Calculated properties

DFT-r2SCAN gives Ag$_3$LaP$_2$S$_8$ in C2/c a mean Bader basin volume V$_{Bader}$ of Ag of 20.4 Å³, a mean Bader basin volume V$_{Bader}$ of La of 20.7 Å³, a mean Bader basin volume V$_{Bader}$ of P of 10.2 Å³ and a mean Bader basin volume V$_{Bader}$ of S of 27.7 Å³.
r2SCAN+rVV10 predicts that K3IrBr6 in P21/c has a mean Bader basin volume V$_{Bader}$ of K of 21.6 Å³, a mean Bader basin volume V$_{Bader}$ of Ir of 16.5 Å³ and a mean Bader basin volume V$_{Bader}$ of Br of 38.4 Å³.
DFT-r2SCAN predicts that AlIr$_3$La$_2$ in R-3m has a mean Bader basin volume V$_{Bader}$ of La of 19.1 Å³, a mean Bader basin volume V$_{Bader}$ of Ir of 23.4 Å³ and a mean Bader basin volume V$_{Bader}$ of Al of 6.8 Å³.
DFT-r2SCAN gives RhRuZrHf in F-43m a mean Bader basin volume V$_{Bader}$ of Hf of 13.4 Å³, a mean Bader basin volume V$_{Bader}$ of Zr of 13.0 Å³, a mean Bader basin volume V$_{Bader}$ of Ru of 21.7 Å³ and a mean Bader basin volume V$_{Bader}$ of Rh of 20.9 Å³.
DFT-r2SCAN predicts that Fe$_3$VTi$_4$ in P4/mmm has a mean Bader basin volume V$_{Bader}$ of Ti of 10.1 Å³, a mean Bader basin volume V$_{Bader}$ of V of 16.8 Å³ and a mean Bader basin volume V$_{Bader}$ of Fe of 16.8 Å³.
DFT-r2SCAN predicts that Rh$_5$Sc$_4$Y in P4/mmm has a mean Bader basin volume V$_{Bader}$ of Y of 14.2 Å³, a mean Bader basin volume V$_{Bader}$ of Sc of 10.2 Å³ and a mean Bader basin volume V$_{Bader}$ of Rh of 23.4 Å³.
DFT-r2SCAN gives MgScO(BO3) in Pmc21 a mean Bader basin volume V$_{Bader}$ of Mg of 4.7 Å³, a mean Bader basin volume V$_{Bader}$ of Sc of 8.4 Å³, a mean Bader basin volume V$_{Bader}$ of B of 1.6 Å³ and a mean Bader basin volume V$_{Bader}$ of O of 14.2 Å³.
DFT-r2SCAN predicts that Y5Ir2Zn in I4/mcm has a mean Bader basin volume V$_{Bader}$ of Y of 18.7 Å³, a mean Bader basin volume V$_{Bader}$ of Ir of 33.5 Å³ and a mean Bader basin volume V$_{Bader}$ of Zn of 36.8 Å³.
DFT-r2SCAN predicts that RhPTe in Pbca has a mean Bader basin volume V$_{Bader}$ of Rh of 16.5 Å³, a mean Bader basin volume V$_{Bader}$ of P of 16.8 Å³ and a mean Bader basin volume V$_{Bader}$ of Te of 23.8 Å³.
DFT-r2SCAN gives TaMnPd14 in P4/mmm a mean Bader basin volume V$_{Bader}$ of Ta of 12.5 Å³, a mean Bader basin volume V$_{Bader}$ of Mn of 10.6 Å³ and a mean Bader basin volume V$_{Bader}$ of Pd of 15.5 Å³.
DFT-r2SCAN gives CaKH$_3$ in Pnma a mean Bader basin volume V$_{Bader}$ of K of 22.6 Å³, a mean Bader basin volume V$_{Bader}$ of Ca of 14.4 Å³ and a mean Bader basin volume V$_{Bader}$ of H of 16.9 Å³.
r2SCAN+rVV10 gives Y$_2$LaCaSe$_4$ in P2/m a mean Bader basin volume V$_{Bader}$ of Ca of 13.8 Å³, a mean Bader basin volume V$_{Bader}$ of La of 23.0 Å³, a mean Bader basin volume V$_{Bader}$ of Y of 16.2 Å³ and a mean Bader basin volume V$_{Bader}$ of Se of 33.0 Å³.